Calculated properties

HSE predicts that the (110) surface of IrRhZnAl (F-43m) (10.5 Å film) has a workfunction of 4.76 eV.